Formula  Space group  Functional  Result
Sn$_2$InY$_2$  P4/mbm  r2SCAN  wavelength of the dip in R(λ) 600 nm; reflectance at the local minimum of the reflection spectrum 50 %
BiCmCl6  C2  HSE06  theoretical direct band gap 5.05 eV; bandgap calculated with spin–orbit coupling (SOC) 4.20 eV
Ti6C2O3N  C2/m  r2SCAN  mean Bader basin volume V$_{Bader}$ of Ti 8.2 Å3; mean Bader basin volume V$_{Bader}$ of C 12.0 Å3; mean Bader basin volume V$_{Bader}$ of O 11.4 Å3; mean Bader basin volume V$_{Bader}$ of N 11.2 Å3
Zn$_3$PtBa  Imma  r2SCAN  elastic shear modulus 23.1 GPa; elastic modulus 61.8 GPa; transverse contraction ratio 0.34; calculated density 7.80 g cm⁻³; inverse volume compressibility 62.2 GPa; universal anisotropy index (5G_V/G$_R$ + K$_V$/K$_R$ − 6) 4.9
VNb$_3$AgS$_8$  R3m  r2SCAN+rVV10  K$_0$ 57 GPa
ScNiLa$_2$S$_5$  Cmc2$_1$  r2SCAN  single-crystal elastic constant C44 29.8 GPa; single-crystal elastic constant C55 51.9 GPa; single-crystal elastic constant C66 42.1 GPa
Zn3In4  P6/mmm  r2SCAN  ρ × λ (worst axis) 10.3 ×10⁻¹⁶ Ω m²
InRh$_2$Pu$_2$  P4/mbm  r2SCAN  number of electrons in occupied 6d states per Pu atom 2.4; E$_F$-referenced center of mass of the occupied Pu 6d partial DOS -2.68 eV; number of electrons in occupied 5f states per Pu atom 5.3; E$_F$-referenced center of mass of the occupied Pu 5f partial DOS -1.24 eV; number of electrons in occupied 4d states per Rh atom 8.3; E$_F$-referenced center of mass of the occupied Rh 4d partial DOS -2.60 eV
Ag2NiMn2S6  C2/m  r2SCAN  number of electrons in occupied 3p states per S atom 4.7; occupied S 3p band centre relative to the VBM -3.36 eV
YbCs$_2$Cl$_4$  I4/mmm  GW (G0W0@r2SCAN)  quasiparticle weight at the valence band maximum 0.56; quasiparticle weight at the conduction band minimum 0.85
Pt$_4$Pd$_3$Rh  I4/mmm  r2SCAN  saturation magnetization 0.29 T; spin polarization at E$_F$ -18 %
MnSrKCl$_6$  C2/c  r2SCAN+U+rVV10  energy above hull (E$_{hull}$) 84 meV/atom; calculated density 2.50 g cm⁻³